GeSb2SeTe3, sheet | DFT-r2SCAN (remark: doubtful) | ionization potential: 6.03 eV
gallium scandium aluminum nitride Ga$_{3}$ScAl$_{2}$N$_{6}$ (space group P31m), (10$\bar{1}$0) slab, film thickness 9.7 Å | DFT-PBEsol | mean distance to the nearest neighbour: 1.879 Å | distance between the film's outermost nuclei: 8.281 Å | shortest distance between two atoms: 1.791 Å
Na2PdC2 (space group P-3m1), B substituting for C, under -1.2% of biaxial strain in the (0001) plane (on the ordered crystal's own axes), 8.33% B | BLYP | net spin moment of the cell: 0.999 μB | largest spin moment on one atom: 0.246 μB
F₂H₂KRb₃ (space group I4/mmm, no. 139), neutral V_Rb center (next to 4 F and 2 H), supercell size: 32 atoms | revPBE+D3(BJ) (remark: doubtful: the moment doesn't fit the electron count, so bands are partly filled on this k-mesh) | net spin moment of the cell: 0.790 μB | largest spin moment on one atom: 0.173 μB